Computed values

formula, space group, theory, optical absorption per unit volume of a small spherical particle in water between 400 and 700 nm [μm²/μm³], optical absorption per unit volume of a small spherical particle in water between 700 and 1350 nm [μm²/μm³]
Ag3Zn2In, Pmmn, r2SCAN, 12, 3.2
PdTe2, "Pa-3, No. 205", r2SCAN, 18, 5.2
Fe2Ga, P63/mmc, r2SCAN, 19, 6.0
TiFePdGa, "F-43m, No. 216", r2SCAN, 12, 5.2
Sr2Cu4AgSb3, "P-4m2, No. 115", r2SCAN, 14, 7.8
CaCu6Ge2, "P4/mmm, No. 123", r2SCAN, 22, 5.8
Ca3Ag6Sn5, "Immm, No. 71", r2SCAN, 14, 6.3
Hf2MoGa, P4/mmm, r2SCAN, 9.6, 5.1